PBEsol gives the (112) surface of ScCoGe (Pnma) (no spin) an electron work function of 4.00 eV.
r2SCAN+rVV10 predicts that antiperovskite Sc3PbB has a density of 5.80 g/cm3, a formation energy ΔEcp relative to the most competing phases of -33 meV/atom, a cohesive energy per atom of 5.04 eV atom⁻¹ and a DOS at the Fermi level of 0.22 per eV per atom.